Calculated properties

crystal & symmetry & system & theory & remark & result \\
\hline
amorphous Ga2O3 & - & Ga atom (bonded to 4 O at 1.80 to 1.84 Å), defect-free, quenched sample 1 & HSE06 on r2SCAN geometries & such values missed their lab check; a learned potential made the glass; the sign means little, as η is near 1 & ⁷¹Ga quadrupolar coupling constant C_Q -6.2 MHz \\
amorphous SiO2 with 4.1 OH per 100 Å² of surface & - & reaction O-[C3H9Si]* + InCp → O-In* + [C3H9Si]C5H5 (InCp = (cyclopentadienyl)indium) at a full inhibitor layer of (dimethylamino)trimethylsilane (bound by SiMe3(NMe2) + H* → SiC3H9* + C2H7N; 2.8 per nm²), less one molecule per cell,, 1.45 nm² of surface per supercell & HSE06-D3(BJ)//r2SCAN+rVV10 & not checked against measurements; one patch of a glass that a learned potential made; the slab has a lower form & ETS relative to the separated reactants 2.08 eV; energy barrier with respect to the adsorbed state 2.74 eV; energy of the adsorbed products relative to the separated reactants 0.36 eV; energy of the separated products relative to the separated reactants 1.28 eV \\
TaSi2 & P6_222 & Zn_Ta defect, chemical potentials bounded by the elemental phases or spontaneous vacancy formation, competing compounds not considered & PBEsol on r2SCAN geometries & not checked against measurements & heat of solution of bulk zinc at the Ta-rich limit 3.59 eV; heat of solution of bulk zinc at the Si-rich limit 1.84 eV \\
amorphous InGaZnO4 & - & Zn atom (neighbours O at 1.88, 1.91, 1.98 and 2.06 Å; nearest metal In at 2.92 Å; 2.21 Å from the defect) at interstitial H (charge +1; as a hydroxyl; nearest metals Zn at 2.2 Å, In at 2.5 Å, In at 2.6 Å, Ga at 2.6 Å and In at 2.7 Å) & r2SCAN ΔSCF & not checked against measurements; a learned potential made the glass; without the cell's charged background, about 0.2 eV higher per unit of positive charge & Zn 2p XPS binding energy shift vs. the mean over Zn atoms in the defect-free film 0.53 eV \\
Sr/Hf co-substituted wurtzite AlN with cation-site fractions of 25% Sr and 25% Hf & - & zero stress, one Al24Sr12Hf12N48 special quasirandom structure (SQS) & r2SCAN & not checked against measurements & a 3.457 angstrom; unit-cell edge c 5.283 angstrom \\
hydrolytic cleavage of the silicon–germanium bond of the SiGe model compound SiH2(GeH3)-GeH3 facilitated by aqueous NH3 & - & 3 additional explicit waters, etchant concentration 1 mol/L, associative mechanism, alternative to the lowest-energy path located & LC-ωPBE-D3(BJ)/SMD//B3LYP-D4 & this method missed its lab check; rough, as a constrained structure stands in for a saddle; ωB97M-V's barriers for Ge and SiGe are far above those from measured etch rates & effective activation Gibbs energy at 25 °C (maximum rise above the lowest preceding minimum, reactants included) 86.6 kJ/mol \\
gas-phase reaction SnCl(OiPr)3 → Sn(OiPr)3 + Cl & - & - & a collision-limit estimate on ωB97M(2)//PBE0-D3(BJ) & not checked against measurements & log10 of the upper limit to the high-pressure-limit rate constant (s⁻¹) at 200 °C -24.6; log10 of the upper limit to the high-pressure-limit rate constant (s⁻¹) at 300 °C -17.4; log10 of the upper limit to the high-pressure-limit rate constant (s⁻¹) at 400 °C -12.3 \\
AlHI on the Al/Rh-terminated (110) surface of RhAl & - & - & r2SCAN+rVV10//rev-vdW-DF2 & the same calculation in rev-vdW-DF2 missed its lab check; a bond is so stretched that an adsorbate may be little more than its pieces & ΔEf vs. Al(s) and HI(g) -3.24 eV \\
the gas-phase reaction W(NtBu)2(OiPr)2 → W(NtBu)2(OiPr) + OiPr & - & - & a collision-limit estimate on ωB97M(2)//PBE0-D3(BJ) & not checked against measurements & log10 of the upper limit to the high-pressure-limit rate constant (s⁻¹) at 200 °C -27.0; log10 of the upper limit to the high-pressure-limit rate constant (s⁻¹) at 300 °C -18.6; log10 of the upper limit to the high-pressure-limit rate constant (s⁻¹) at 400 °C -12.6 \\
C2H2 on the (111) surface of iridium precovered with 3.9 carbon atoms per nm² & - & slab area 1.03 × 10⁻¹⁴ cm² per cell & rev-vdW-DF2 & this method missed its lab check on clean surfaces; the search may have missed a lower arrangement of the layer & E_ads (negative if bound) -2.54 eV; adsorption energy penalty vs. the clean surface (positive = weaker binding) 0.52 eV \\
amorphous Ga-Zn-O with Ga:Zn = 5:1 & - & Ga atom (with a share of the trapped electrons; neighbours O at 1.86, 1.90 and 1.97 Å; nearest metal Zn at 2.46 Å; 3.35 Å from the defect) at interstitial H (charge -1; as a hydroxyl; nearest metals Ga at 2.3 Å, Zn at 2.8 Å, Ga at 3.0 Å, Ga at 3.1 Å and Ga at 3.1 Å) & HSE06 on r2SCAN geometries & such values missed their lab check; a learned potential made the glass; metals trap two of the electrons, and in HSE06 such forms are almost never as stable as charge +1 & ⁷¹Ga quadrupolar coupling constant C_Q -28.4 MHz; quadrupole asymmetry parameter η 0.75 \\
an O vacancy near the interface of amorphous HfO2 on amorphous In3GaZn2O8 & - & 4.0 Å into the amorphous In3GaZn2O8 from interface 1, at a site bonded to 3 In + 1 Zn & HISS & one site in one model; shallow levels aren't counted; the defect moves or rebonds away from this site; a lower structure may be missing & stable charge state at the a-In3GaZn2O8 VBM 2 e; stable charge state at the CBM of amorphous In3GaZn2O8 0.00 e \\
O2 as a molecular interstitial in an amorphous oxide with cation composition Ga:Zn = 1:5 & - & site: beside a void, species at charge 0: triplet O2, metal bonds: Zn at 2.40 Å for one O, none for the other O & DD-PBE0 & a learned potential made the glass; not checked against measurements, and a related check on crystals missed; one site in one model & (0/2-) transition level below the conduction band 1.41 eV; (0/-) acceptor level below the conduction band 1.61 eV; (-/2-) double acceptor level below the conduction band 1.21 eV \\
zinc blende AlN co-doped with 12.5% Ca and 12.5% Hf on the cation sites & - & zero stress, one Al36Ca6Hf6N48 special quasirandom structure (SQS) & r2SCAN+rVV10 & not checked against measurements & a 4.540 angstrom \\
amorphous In-Ga-O with In:Ga = 1:5 & - & Ga atom (bonded to 4 O; 3.02 Å from the defect) at interstitial H (charge -1; as a hydroxyl; nearest metals Ga at 2.4 Å, Ga at 2.4 Å, In at 2.5 Å, In at 2.6 Å and Ga at 3.0 Å) & HSE06 on r2SCAN geometries & such values missed their lab check; a learned potential made the glass; metals trap two of the electrons, and in HSE06 such forms are almost never as stable as charge +1 & ⁷¹Ga quadrupolar coupling constant C_Q 35.8 MHz \\
a free-standing (100) film of 6 cation layers cut from polar orthorhombic (Pca21) Hf0.5Zr0.5O2 & - & polar axis c, Hf and Zr in alternate planes, with 2 HF taken up on each face per 26 Å² cell & r2SCAN+rVV10 & not checked against measurements & ECoN in cation layer 1 (numbered from the positive face of the polarization) 6.8; ECoN in cation layer 2 (numbered from the positive face of the polarization) 6.8; ECoN in cation layer 3 (numbered from the positive face of the polarization) 6.8; ECoN in cation layer 4 (numbered from the positive face of the polarization) 6.8; ECoN in cation layer 5 (numbered from the positive face of the polarization) 6.8; ECoN in cation layer 6 (numbered from the positive face of the polarization) 6.7 \\